## thermal ALD of TiSi2 on Si-terminated C54-TiSi2(111) from Ti(C6H6)2, then Si2H6, doses: 10 Pa for 2 s then 100 Pa for 10 s, with 5 s purges
a mean-field microkinetic model on RPBE//rev-vdW-DF2 (worse than guessing on published processes) results
remark: this model missed its lab check; the model has no sink for the precursor's carbon, so any that stays limits growth; saturation is unsure, as dense layers rebuild the surface; no growth of TiSi2; that may be false, as this functional puts deposition too far uphill
net growth per cycle (GPC) of Si at 100 °C: 0.00 atoms/nm²
net growth per cycle (GPC) of Ti at 100 °C: 0.00 atoms/nm²
net growth per cycle (GPC) of Si at 200 °C: 0.00 atoms/nm²
net growth per cycle (GPC) of Ti at 200 °C: 0.00 atoms/nm²
net growth per cycle (GPC) of Si at 300 °C: 0.00 atoms/nm²
net growth per cycle (GPC) of Ti at 300 °C: 0.00 atoms/nm²

## W(CO)6/SiH4/H2 thermal ALD of WSi2 (dosed in that order) on Si-terminated t-WSi2(112) (t = tetragonal), doses: 10 Pa for 2 s then 100 Pa for 10 s then 100 Pa for 10 s, with 5 s purges
a mean-field microkinetic model on r2SCAN+rVV10//rev-vdW-DF2 (worse than guessing on published processes) results
remark: this model missed its lab check; growth from the precursor alone may be false; the model has no sink for the precursor's carbon, so any that stays limits growth; saturation is unsure, as dense layers rebuild the surface; no growth of WSi2, with solid SiC favoured; that may be false, as this functional puts deposition too far uphill; not yet steady
net growth per cycle (GPC) of Si at 200 °C: 0.00 atoms/nm²
net growth per cycle (GPC) of W at 200 °C: 0.00 atoms/nm²

## three-pulse thermal ALD process for TaSi2 with TaCl5 first, SiH4 second and H2 third on Si-terminated TaSi2(10-12), doses: 10 Pa for 2 s then 100 Pa for 10 s then 100 Pa for 10 s, with 5 s purges
a mean-field microkinetic model on optB88-vdW//rev-vdW-DF2 (worse than guessing on published processes) results
remark: this model missed its lab check; some by-products' volatility is assumed; saturation is unsure, as dense layers rebuild the surface; no growth of TaSi2; that may be false, as this functional puts deposition too far uphill
net growth per cycle (GPC) of Si at 100 °C: 0.00 atoms/nm²
net growth per cycle (GPC) of Ta at 100 °C: 0.00 atoms/nm²
net growth per cycle (GPC) of Si at 200 °C: 0.00 atoms/nm²
net growth per cycle (GPC) of Ta at 200 °C: 0.00 atoms/nm²